Al3BiO6 [R3] | PBEsol | elastic tensor component C33: 313.6 GPa | elastic tensor component C44: 82.79 GPa | highest Γ-point phonon frequency of the simulation cell: 734.2 cm^-1 | ν_H: 0.280 | longitudinal wave velocity of the polycrystalline aggregate: 7.027 km s⁻¹ | isotropic aggregate V_S: 3.885 km s⁻¹
Ge2MgO6Zn [R3] | PBEsol | elastic tensor component C33: 273.7 GPa | elastic tensor component C44: 56.65 GPa | ν_H: 0.303 | longitudinal wave velocity of the polycrystalline aggregate: 7.188 km s⁻¹ | isotropic aggregate V_S: 3.821 km s⁻¹ | Debye temperature Θ_D from the average sound velocity: 592.8 K
ZnCd3Cl6Br2 [P3m1] | PBE+D3(BJ) | elastic tensor component C33: 20.54 GPa | elastic tensor component C44: 5.18 GPa | highest Γ-point phonon frequency of the simulation cell: 238.1 cm^-1
Ag6InLiO4 [R-3m] | PBE | elastic tensor component C33: 62.83 GPa | elastic tensor component C44: 4.57 GPa | highest Γ-point phonon frequency of the simulation cell: 560.0 cm^-1
AlCu2InO4 [P-3m1] | PBEsol | elastic tensor component C33: 451.4 GPa | elastic tensor component C44: 25.81 GPa | ν_H: 0.354 | longitudinal wave velocity of the polycrystalline aggregate: 6.075 km s⁻¹ | isotropic aggregate V_S: 2.889 km s⁻¹ | Debye temperature Θ_D from the average sound velocity: 425.9 K
InAlPSb [P3m1] | PBE | elastic tensor component C33: 111.7 GPa | elastic tensor component C44: 21.60 GPa
GeSiSn2 [P-4m2] | PBEsol | elastic tensor component C33: 87.08 GPa | elastic tensor component C44: 42.49 GPa | ν_H: 0.249 | Vickers hardness predicted by an empirical model: 5.107 GPa
Al4P2S3 [P-6m2] | PBE | elastic tensor component C33: 124.7 GPa | elastic tensor component C44: 7.84 GPa
ZrTi4N5 [I4/m] | PBEsol | elastic tensor component C33: 602.5 GPa | elastic tensor component C44: 152.2 GPa
Ba2HfO6Ta [P4/mmm] | PBE | elastic tensor component C33: 319.6 GPa | elastic tensor component C44: 76.99 GPa | ν_H: 0.270
Ga2Al3P4As [R3m] | PBEsol | elastic tensor component C33: 163.6 GPa | elastic tensor component C44: 40.98 GPa | ν_H: 0.263 | Vickers hardness predicted by an empirical model: 7.071 GPa | longitudinal wave velocity of the polycrystalline aggregate: 6.599 km s⁻¹ | isotropic aggregate V_S: 3.742 km s⁻¹
LiTlGe [P63mc] | PBEsol | elastic tensor component C33: 76.29 GPa | elastic tensor component C44: 18.55 GPa
BiCu2Sn [P-6m2] | PBEsol | elastic tensor component C33: 144.1 GPa | elastic tensor component C44: 42.81 GPa | ν_H: 0.326 | longitudinal wave velocity of the polycrystalline aggregate: 3.717 km s⁻¹ | isotropic aggregate V_S: 1.888 km s⁻¹ | Debye temperature Θ_D from the average sound velocity: 233.5 K
Al2CuN4Si [P-6m2] | PBEsol | elastic tensor component C33: 316.4 GPa | elastic tensor component C44: 98.66 GPa
CIn2O [P3m1] | PBE | elastic tensor component C33: 120.8 GPa | elastic tensor component C44: 37.75 GPa
K3NaO6Se2 [P-3] | PBEsol | elastic tensor component C33: 52.50 GPa | elastic tensor component C44: 9.86 GPa | highest Γ-point phonon frequency of the simulation cell: 799.3 cm^-1 | ν_H: 0.297 | longitudinal wave velocity of the polycrystalline aggregate: 3.911 km s⁻¹ | isotropic aggregate V_S: 2.102 km s⁻¹